Calculated properties

Ir (space group Fm-3m), free-standing 0.68 nm thick (110) film, 5 atomic layers, with 9.5 F atoms/nm² adsorbed in an ordered layer on the top face, 300 K, current along [1-10]
functional: RPBE on rescaled r²SCAN geometries
remark: not checked against measurements; functionals differ widely on its moments
width-normalized ballistic conductance at ΔE_F = -0.2 eV: 10.8 G₀/nm
width-normalized ballistic conductance at ΔE_F = -0.1 eV: 11.7 G₀/nm
width-normalized ballistic conductance at ΔE_F = +0.1 eV: 12.8 G₀/nm
width-normalized ballistic conductance at ΔE_F = +0.2 eV: 11.4 G₀/nm